Crystal & Symmetry & System & Theory & Remark & Result \\
\hline
trimethylsilylated α-cristobalite SiO2(101) (2.4 OSiMe3/nm², 2.4 OH/nm²) & - & C atom (in C7H6O; bonded to 3 C) of reacted benzaldehyde (turned into C8H9O (with CH3 from the slab, on Si)), coverage 0.61 per nm² & PBEsol ΔSCF on r²SCAN+rVV10 geometries & not checked against measurements; one of several forms of this termination; other products may be lower & core-level C 1s binding-energy shift (relative to C bonded to 3 C in gaseous benzaldehyde) -1.56 eV \\
amorphous InGaZnO_x (In/Ga/Zn molar ratio 2/1/1) & - & O atom (bonded to 1 In, 1 Ga and 1 Zn; 3.78 Å from the defect) at interstitial H (charge +1; as a hydroxyl; nearest metals In at 2.4 Å, In at 2.5 Å, Ga at 2.6 Å, In at 2.8 Å and In at 3.0 Å) & DFT-r2SCAN & not checked against measurements; a learned potential made the glass; without the cell's charged background, about 0.2 eV higher per unit of positive charge; with the core hole its sign may differ & O 1s BE shift (initial state only) vs. mean O BE of the defect-free film -0.06 eV; O 1s binding energy shift without final-state effects, relative to the same atom in the absence of the defect 0.42 eV \\
H2O + I → HI + OH reaction with all species adsorbed on Cu(111) & - & - & r²SCAN+rVV10//rev-vdW-DF2 & the same calculation in rev-vdW-DF2 missed its lab check & E_a relative to separately adsorbed reactants 1.74 eV \\
adsorption system SiH3OC(CH3)(CHC(CH3)(O)) on molybdenum (111) & - & - & rev-vdW-DF2 & this method missed its lab check on binding energies; a lower, chelated state may have been missed & harmonic-oscillator adsorption free energy at 10 Pa, 200 °C -2.33 eV; harmonic-oscillator adsorption free energy at 10 Pa, 300 °C -2.01 eV; harmonic-oscillator adsorption free energy at 10 Pa, 400 °C -1.70 eV \\
diffusion of the interstitial Cu along the Σ3 (112)[1-10] symmetric tilt grain boundary in rock-salt TiN & - & - & DFT-r2SCAN & not checked against measurements; a path might leave an antisite behind & E_m along [11-1] 5.43 eV; minimum migration barrier over directions, relative to the bulk value 0.68 eV; migration barrier in the easiest direction minus the bulk's, plus the segregation energy -5.33 eV \\
amorphous indium-gallium oxide (3:1 In:Ga) & - & In atom (bonded to 4 O at 1.97 to 2.10 Å), defect-free, quenched sample 4 & HSE06 on r²SCAN geometries & such values missed their lab check, which had only other elements; a learned potential made the glass & indium-115 quadrupolar coupling C_Q -323 MHz \\
PdCu4 & P42/m & r2SCAN structure & r²SCAN + Boltzmann transport with a constant mean free path & not checked against measurements & [ρ(B) − ρ(0)]/ρ(0) (orbital, B ⊥ J, mean of three axes, Bλ = 100 T nm) 7.3 %; [ρ(B) − ρ(0)]/ρ(0) (orbital, B ⊥ J, mean of three axes, Bλ = 1000 T nm) 110 %; longitudinal orbital MR (three-axis average, field × mean free path = 100 T nm) 4.1 %; longitudinal orbital MR (three-axis average, field × mean free path = 1000 T nm) 49 % \\
hexagonal La2O3 & P-3m1 & Zn on La's site, net spin 1 μB at charge -2 and 0 μB at charge -3 & DD-r²SCAN & one charge is never the lowest (negative U); the host also self-traps holes; such values missed their lab check & vertical photoluminescence energy for hole capture at charge -3 3.36 eV \\
B- and P-doped silica glass with B:P:Si = 3:2:14 (simulated as Si28B6P4O75) & - & one NH3 molecule & transition-state theory on PBE0-D3(BJ) on r²SCAN+rVV10 geometries & not checked against measurements; the glass is a bond-switching model; uncertain by an order of magnitude or more; a real film may be far more permeable; in some cells a lower path may be missing, or the barrier is only a lower bound for its path & dilute-gas permeability at 200 °C (log10 of the value in mol/(m s Pa), median of 5 cells) -21.2; dilute-gas permeability at 400 °C (log10 of the value in mol/(m s Pa), median of 5 cells) -19.4; dilute-gas permeability at 900 °C (log10 of the value in mol/(m s Pa), median of 5 cells) -17.4 \\
amorphous indium-gallium oxide (1:2 In:Ga) & - & Ga atom (neighbours O at 1.81, 1.84, 1.87 and 1.87 Å; nearest metal Ga at 3.10 Å; 3.6 Å from the defect) at an O vacancy (charge +2; the missing O was bonded to 1 In and 2 Ga; nearest metals Ga at 1.8 Å, Ga at 2.2 Å, In at 2.7 Å, Ga at 3.5 Å and Ga at 3.5 Å) & LAK ΔSCF on r²SCAN geometries & not checked against measurements; a learned potential made the glass; includes a lasting rearrangement of the glass; without the cell's charged background, about 0.2 eV higher per unit of positive charge & Ga 2p core-level shift (CLS) from the mean Ga binding energy in the pristine film -0.43 eV \\
reaction Ru(cyclo[CCHCHCHCH])(Cp)* → Ru(Cp)* + cyclo[CCHCHCHCH]* on Ru/Si-terminated CsCl-type RuSi(110) & - & - & rev-vdW-DF2 & this method puts whole depositions too far uphill & reaction energy with each species adsorbed separately 0.43 eV \\
amorphous indium-zinc oxide (5:1 In:Zn) & - & O atom (bonded to 2 In and 2 Zn; 3.62 Å from the defect) at interstitial H (charge +1; as a hydroxyl; nearest metals In at 2.4 Å, Zn at 2.5 Å, In at 2.6 Å, Zn at 2.9 Å and In at 3.2 Å) & DFT-r2SCAN & not checked against measurements; a learned potential made the glass; without the cell's charged background, about 0.2 eV higher per unit of positive charge; with the core hole its sign may differ & O 1s BE shift (initial state only) vs. mean O BE of the defect-free film 0.37 eV; O 1s binding energy shift without final-state effects, relative to the same atom in the absence of the defect 0.01 eV \\
gas-phase dissociative electron attachment e⁻ + TaEtCl → TaCl + C2H5⁻ & - & - & PBE0-D3(BJ)//ωB97X-D3(BJ) & not checked against measurements; a ground state's spin is unsure & thermodynamic threshold (T = 0 K) 3.64 eV \\
nitrogen–neon neutral-atom pair in isolation & - & lowest electronic state found, head-on collision, by centre-of-mass energy & scalar-relativistic r²SCAN & not checked against measurements & turning-point distance for a collision energy of 1 eV 1.857 Å; turning-point distance for a collision energy of 3 eV 1.575 Å; turning-point distance for a collision energy of 10 eV 1.106 Å; turning-point distance for a collision energy of 30 eV 0.837 Å; turning-point distance for a collision energy of 100 eV 0.612 Å; turning-point distance for a collision energy of 300 eV 0.436 Å \\
NiSi2 & - & open ledge with line direction [11-2] on the (111)-oriented surface, fluorite structure, unreconstructed, terrace ending in a whole Si-Ni-Si layer, one layer high, from the vicinal (021) surface with terraces 3.8 Å wide, lowest-energy edge termination in PBEsol at midway chemical potentials, whose least coordinated atom is Si with 6 neighbours, with 1 more Si atom per period than the crystal and its terraces would have, mean over the Si atoms with 6 neighbours within 2.80 Å & DFT-PBEsol & - & atomic shift from the bulk-truncated position perpendicular to the vicinal plane (positive toward the vacuum) -0.09 Å; average bond length change relative to bulk -0.8 % \\
NbAs & I4_1md & freestanding [100]-oriented nanowire, 1.25 nm in diameter,, 24 atoms per repeat, as Nb12As12 & PBEsol on rescaled r²SCAN geometries & this method missed its lab check on elements' work functions; partly reconstructed from the ideal cut & workfunction ϕ 4.39 eV \\
aqueous Si-Ge scission with F⁻ as the etching species (Si(GeH3)2(OH)-GeH3 cluster for SiGe) & - & 3 further explicit waters, etchant at 1 mol/L, associative path & ωB97M-V/C-PCM//B3LYP-D4 & this method missed its lab check; the change with temperature is unreliable; ωB97M-V's barriers for Ge and SiGe are far above those from measured etch rates & log10 of the pseudo-first-order Eyring rate constant per bond in s⁻¹ at 80 °C and 1 mol/L etchant 6.0 \\
RhH(PF3)4* dissociation to Rh(PF3)4* + H* on Si-terminated RhSi(011), a MnP-type structure indexed with b < a < c & - & - & optB88-vdW//rev-vdW-DF2 & the same calculation in rev-vdW-DF2 missed its lab check & reaction barrier measured from the adsorbed reactant 0.33 eV; E_TS relative to the gas-phase reactant -0.53 eV \\
AlMe2Cl adsorbed on fluorinated α-Al2O3(0001), with 15.3 bridging F per nm² & - & coverage 0.73 per nm², intact & RPBE-D3//r²SCAN+rVV10 & not checked against measurements; counts from the monomer, though the vapour can be largely dimers & E_ad (negative values indicate attraction to the surface) -0.38 eV \\
gaseous Co(NH2)(chd)⁺ & - & quartet, cation of: amido(1,3-cyclohexadiene)cobalt & ωB97M-V//ωB97X-D3(BJ) & the doublet is spin-contaminated, so the true gap may differ much; a ground state's spin is unsure & ΔE_el(quartet → doublet) 0.19 eV \\
gaseous ZrS & - & name: zirconium monosulfide & PBE0-D3(BJ)//ωB97X-D3(BJ) & not checked against measurements; a ground state's spin is unsure & adiabatic IE 6.84 eV; vertical first electron affinity 1.27 eV; electron affinity (adiabatic) 1.35 eV \\
chromium–mercury neutral-atom pair in isolation & - & lowest electronic state found, spin-unrestricted & scalar-relativistic ωB97M-V & unlike r2SCAN's & difference between the numbers of majority- and minority-spin electrons at 1.2 Å 2; difference between the numbers of majority- and minority-spin electrons at 1.3 Å 4; difference between the numbers of majority- and minority-spin electrons at 1.6 Å 4 \\
the aqueous cleavage of the Si-H bond of Si(SiH3)(PH2)(OH)-H (a cluster model of silicon with phosphorus) by OH⁻ & - & 3 further explicit waters, etchant at 1 mol/L, associative path & r²SCAN-D4/SMD//B3LYP-D4 & this method missed its lab check & ΔG of the reactant complex vs. separated reactants (25 °C) -22.0 kJ mol⁻¹; free energy of TS1 (Si–O formation with H transfer) relative to the isolated reactants at 25 °C 33.2 kJ mol⁻¹; Gibbs energy change from the separated reactants to the first intermediate (adduct) at 25 °C 1.4 kJ mol⁻¹; ΔG‡(TS2) with respect to the separated reactants for Si–H bond scission at 25 °C 29.2 kJ mol⁻¹; free energy of intermediate 2, with the bond cleaved and a new group on the centre, relative to the isolated reactants at 25 °C 7.1 kJ mol⁻¹; relative Gibbs energy of the third transition state (hydrogen transfer, 25 °C, separated reactants = 0) 2.7 kJ mol⁻¹ \\
interstitial H in amorphous In-Ga-Zn oxide (In:Ga:Zn = 2:1:2) & - & 161-atom sample no. 2 & r²SCAN + transition-state theory & a learned potential made the glass; the activation energy is too high, to judge by measurements & log10 of the defect diffusivity in cm²/s, charge +1, 100 °C -20.2; log10 of the defect diffusivity in cm²/s, charge +1, 200 °C -16.2; log10 of the defect diffusivity in cm²/s, charge +1, 300 °C -13.5; log10 of the defect diffusivity in cm²/s, charge +1, 400 °C -11.6 \\
amorphous InGaZnO_x (In/Ga/Zn molar ratio 1/3/2) & - & In atom (bonded to 5 O; 3.90 Å from the defect) at interstitial H (charge -1; as H on metal; nearest metals In at 1.7 Å, Zn at 1.9 Å, Ga at 2.3 Å, Ga at 2.9 Å and In at 3.3 Å) & DFT-r2SCAN & not checked against measurements; a learned potential made the glass; usually not the lowest form at this charge; without the cell's charged background, about 0.2 eV higher per unit of positive charge; with the core hole its sign may differ & In 1s BE shift (initial state only) vs. mean In BE of the defect-free film 0.27 eV; In 1s binding energy shift without final-state effects, relative to the same atom in the absence of the defect 0.07 eV \\
alpha-As2Te3 & C2/m & Zn interstitial (Zn_i) & DFT-HSE06 & a lower state may be missing; this method missed its lab check & most positive stable charge state 2 e; lowest value of q among the stable charge states 0.00 e \\
gas-phase dissociative ionization e⁻ + Ta(NtBu)(NEt2)2 → Ta(NEt2)2 + NtBu⁺ (rearranged) + 2 e⁻ & - & - & PBE0-D3(BJ)//ωB97X-D3(BJ) & not checked against measurements & thermodynamic threshold (T = 0 K) 11.80 eV \\
single Al impurity atom in a borosilicate glass of composition four B to 15 Si & - & charge 0, mean over cells' lowest sites & r²SCAN+rVV10 on r²SCAN geometries & not checked against measurements; the glass is a bond-switching model & formation energy in the Al-rich limit (bulk Al reference) 1.96 eV; incorporation energy relative to an isolated Al atom -1.78 eV \\
the first intermediate in the aqueous cleavage of the Ge-Ge bond of GeH2F-GeH3 (a cluster model of germanium) by HF2⁻ & - & 3 further explicit waters, etchant at 1 mol/L, associative path; at this point: adduct & B3LYP-D4/C-PCM & - & d(Ge–Ge) for the bond to the leaving group 2.433 Å \\
[Al(C3H7NO2)(OH)(H2O)4]2+ in water & - & octahedral, singlet, ligand bound by 1 carboxyl O, protonated at amine N; ligand, in any protonation state: β-alaninate & B3LYP-D4/C-PCM with no outer waters & - & bond distance d(O–H) for the H with the most positive atomic charge 0.972 Å; vibrational ZPE 597.9 kJ mol⁻¹; coordination number of aluminum 6 \\
amorphous indium-gallium oxide (1:1 In:Ga) & - & O atom (bonded to 2 In and 2 Ga at 1.83 to 2.47 Å), defect-free, quenched sample 1 & HSE06 on r²SCAN geometries & such values missed their lab check; a learned potential made the glass & C_Q(¹⁷O) 4.17 MHz \\
the reaction CH3CCH* → CH3CC* + H* on Al-terminated RuAl(100) & - & - & r²SCAN+rVV10//rev-vdW-DF2 & the same calculation in rev-vdW-DF2 missed its lab check; the program warned about an electronic state & reaction barrier measured from the adsorbed reactant 0.77 eV \\